When Sc₃AlCl₃ (space group Pm3̄m) is calculated with r2SCAN, the line resistivity at 8 nm linewidth and 300 K (square cross-section, r2SCAN) is 71.3 micro-ohm cm.
We ran r2SCAN on SrAg₂Ge₂ (space group I4/mmm) and found that its line resistivity at 8 nm linewidth and 300 K (square cross-section, r2SCAN) is 22.4 micro-ohm cm.
We ran r2SCAN on Ru3B5 (space group P-6m2) and found that its line resistivity at 8 nm linewidth and 300 K (square cross-section, r2SCAN) is 21.6 micro-ohm cm.
When Sc₃PbN (space group Pm3̄m) is calculated with r2SCAN, the line resistivity at 8 nm linewidth and 300 K (square cross-section, r2SCAN) is 56.4 micro-ohm cm.